When Zn-doped GaAlAs2 (P-4m2, 6.25% of Al sites substituted, 6.8×10²⁰ cm⁻³) (atomically ordered alloy, neutral dopants on a regular lattice, r2SCAN cell of the dopant-free crystal, SOC off) is calculated with TASK on r²SCAN geometries (remark: not checked against measurements), the doping-induced valence band edge shift (aligned at the host cores) is 0.109 eV, the retained spectral weight at the valence band maximum (VBM) is 95 %, the projection of the VBM state onto Zn is 2.4 %, the doping-induced conduction band edge shift (aligned at the host cores) is 0.048 eV, the unfolded spectral weight of the conduction band minimum is 99 % and the proportion of the CBM wavefunction residing on Zn is 0.2 %.

We ran G0W0@ωB97X-D3(BJ)//ωB97X-D3(BJ) on gaseous OsF5 (name: osmium pentafluoride) (remark: not checked against measurements) and found that its binding energy of occupied level 1 counted down from the HOMO, degenerate levels counted once is 12.1 eV, its binding energy of occupied level 2 counted down from the HOMO, degenerate levels counted once is 12.4 eV, its binding energy of occupied level 3 counted down from the HOMO, degenerate levels counted once is 14.6 eV, its binding energy of occupied level 4 counted down from the HOMO, degenerate levels counted once is 15.2 eV, its binding energy of occupied level 5 counted down from the HOMO, degenerate levels counted once is 15.7 eV and its binding energy of occupied level 6 counted down from the HOMO, degenerate levels counted once is 15.8 eV.